Calculations on the (110) facet of FrCuAs [C2/m] (film thickness 11.9 Å) with DFT-PBEsol yield a work function Φ of 3.84 eV. Calculations on the (110) facet of NbFe2In [Fm-3m] (film thickness 8.6 Å) with DFT-r2SCAN yield a work function Φ of 4.50 eV. With DFT-PBEsol, we obtain for the (11-20) facet of CaLaPt4In2 [P-6m2] (film thickness 4.6 Å) a work function Φ of 3.64 eV. With DFT-r2SCAN, we obtain for a slab model of the (10-10) surface of Sc3RuPt2 (roughly 12 Å in thickness, a {211} face of the cubic parent, outermost platinum substituted with copper) a work function Φ of 3.45 eV. Calculations on the (110) facet of TiCu2Ga [Fm-3m] (film thickness 6.3 Å) with DFT-r2SCAN yield a work function Φ of 4.63 eV. With DFT-PBEsol, we obtain for the (11-20) facet of GePbC [P-3m1] (film thickness 3.9 Å) a work function Φ of 4.45 eV. With r2SCAN+SOC, we obtain for the (110) facet of TiV2Ir [Ama2] (film thickness 7.8 Å) a work function Φ of 4.06 eV. With DFT (LDA), we obtain for the (010) facet of HfNiGe [Pnma] (film thickness 7.7 Å) a work function Φ of 4.60 eV. With DFT-r2SCAN, we obtain for the (100) facet of Ti3Zn2Ga [Cmmm] (film thickness 5.9 Å) a work function Φ of 3.98 eV. Calculations on the (10-10) surface of CoSn [P63/mmc] (13.3 Å film) with DFT-HSE06 yield a work function Φ of 4.12 eV. Calculations on the (10-10) surface of Nb2V3Fe [P63/mmc] (4.3 Å film) with r2SCAN+rVV10 yield a work function Φ of 4.21 eV. Calculations on the (100) facet of HfTaGe [P4/nmm] (film thickness 9.5 Å) with HISS+SOC yield a work function Φ of 4.38 eV. With DFT-r2SCAN, we obtain for the (100) facet of ordered PbSe0.4Te0.6 [I4/mmm] (film thickness 6.7 Å) a work function Φ of 4.26 eV. With DFT (LDA), we obtain for the (100) facet of ZrCoSi3 [Cmmm] (film thickness 5.7 Å) a work function Φ of 4.91 eV. With DFT-r2SCAN, we obtain for the (001) surface of IrPd8 [I4/mmm] (7.7 Å film) a work function Φ of 5.15 eV. Calculations on the (110) facet of Nb2RhAu2 [Immm] (film thickness 9.3 Å) with DFT-PBEsol yield a work function Φ of 4.89 eV.